Computed values

We ran PET-MAD-S 1.6+D3(BJ) (machine-learned potential) on AlInScN3 (space group Cm, No. 8) (remark: without LO-TO splitting) and found that its maximum zone-center phonon frequency (no LO-TO splitting) is 736 1/cm.